DFT results

DFT-PBEsol run on migration of H interstitials along the (101) twin boundary in TiSi2 with the C54 structure, a < b < c (remark: not checked against measurements) finished: ΔE_seg (reference: same defect in bulk TiSi2, negative = segregation favored) = 0.05 eV